{"compound": "Cu3Rh3S8", "space_group": "#166", "method": "r²SCAN", "volume [Å³/atom]": 16.8}
{"compound": "CsCuO", "space_group": "#63", "method": "r2SCAN+rVV10 shifted to the HSE06 gap", "refractive index at long wavelengths": 1.95, "electronic permittivity": 3.80, "refractive index at 589 nm": 2.20, "birefringence at long wavelengths": 0.350, "birefringence at 589 nm": 0.839, "onset of direct absorption at 1 per μm [eV]": 2.22}
{"compound": "NbV2S6", "space_group": "#12", "method": "r2SCAN+rVV10", "hydrostatic bulk modulus [GPa]": 31.8}
{"compound": "Bi2TeSCl2", "space_group": "#156", "method": "HSE", "calculated band gap [eV]": 1.58}
{"compound": "BiAlF6", "space_group": "R-3", "method": "r2SCAN + SOC", "r2SCAN gap with the coupling [eV]": 5.07}
{"compound": "ordered Ta0.75Nb0.25Fe2", "space_group": "#160", "method": "r²SCAN", "calculated band gap with spin-orbit coupling [eV]": 0.00}
{"compound": "Ra2SrSc2O6", "space_group": "#139", "method": "r²SCAN", "hole mass (in the ab plane) [m_e]": 0.97}
{"compound": "LaAg2Ga2", "space_group": "#139", "method": "r²SCAN", "permittivity at 633 nm (ε1)": -4.3, "permittivity at 633 nm (ε2)": 12}
{"compound": "Ba2Pd5Ge4", "space_group": "#69", "method": "r²SCAN", "interband ε2 (0.5 eV)": 54, "interband ε2 (0.75 eV)": 45, "interband ε2 (1 eV)": 32, "interband ε2 (1.25 eV)": 17, "interband ε2 (1.5 eV)": 12, "interband ε2 (2 eV)": 9.7}
{"compound": "Y2Pd3PtSi4", "space_group": "#115", "method": "r²SCAN", "states at the Fermi level per eV per atom of its element (Y 4d)": 0.64, "states at the Fermi level per eV per atom of its element (Pd 4d)": 0.22, "states at the Fermi level per eV per atom of its element (Pt 5d)": 0.49, "states at the Fermi level per eV per atom of its element (Si 3p)": 0.34}
{"compound": "Ca8SnGe2", "space_group": "#12", "method": "r²SCAN", "mean Bader basin volume (Ca) [Å³]": 20.7, "mean Bader basin volume (Sn) [Å³]": 70.6, "mean Bader basin volume (Ge) [Å³]": 55.7}
{"compound": "MgNiGa6", "space_group": "R-3m", "method": "r²SCAN", "states at the Fermi level [per eV per atom]": 0.30}
{"compound": "Rb2KNpF8", "space_group": "I-4m2", "method": "r²SCAN", "magnetisation [T]": 0.11}
{"compound": "AuIn", "space_group": "P63/mmc", "method": "r²SCAN", "interband ε2 (3 eV)": 6.3, "interband ε2 (5 eV)": 3.3}
{"compound": "Nb6RhPt", "space_group": "Pm-3", "method": "r²SCAN", "nearest neighbours (Nb–Nb) [Å]": 2.57, "nearest neighbours (Nb–Rh) [Å]": 2.88, "nearest neighbours (Nb–Pt) [Å]": 2.89}
{"compound": "YB2C2", "space_group": "#140", "method": "r²SCAN", "unscreened plasma energy of free electrons [eV]": 5.58, "least unscreened plasma energy over polarisations [eV]": 5.43, "lowest plasmon [eV]": 19.34, "sunlight absorbed by an opaque piece [%]": 48, "daylight through a 10 nm film [%]": 63, "width of hyperbolic range [eV]": 0.00}